Computed values

Calculations on a scandium-on-yttrium substitution in hexagonal Y2IrAl3 (P63/mmc) (1 of 12 replaced) with optB88-vdW yield a density of states within about 0.4 eV of the Fermi level of 0.588 states/eV per atom.

Calculations on a neutral zinc-on-niobium antisite in cubic Nb3Zn (Pm-3n) (supercell size: 32 atoms) with HSE06 hybrid DFT yield a density of states within about 0.4 eV of the Fermi level of 0.865 states/eV per atom.

Calculations on the neutral molybdenum vacancy (site 1 of 4) in monoclinic V3Mo5N8 (P2/m) (supercell size: 32 atoms) with HSE06 hybrid DFT yield a density of states within about 0.4 eV of the Fermi level of 0.278 states/eV per atom.

Calculations on hexagonal Pd2Sn (P-62m) with r2SCAN meta-GGA yield a density of states within about 0.4 eV of the Fermi level of 0.275 states/eV per atom.

Calculations on filled skutterudite CaFe4Sb12 with TM yield a density of states within about 0.4 eV of the Fermi level of 0.584 states/eV per atom, a spin polarisation near the Fermi level of -57.67 % and a largest spin moment on one atom of 0.605 μB.

With v2-sregTM, we obtain for monoclinic VIrO5 (C2/c) a density of states within about 0.4 eV of the Fermi level of 0.451 states/eV per atom.

Calculations on a neutral Ni vacancy in BaCa2LaNi (P4/mmm) (30-atom cell) with r²SCAN-L yield a density of states within about 0.4 eV of the Fermi level of 1.018 states/eV per atom.

Calculations on rhombohedral Sr2Ir3Rh (R-3m) with r²SCAN+SOC yield a density of states within about 0.4 eV of the Fermi level of 0.899 states/eV per atom.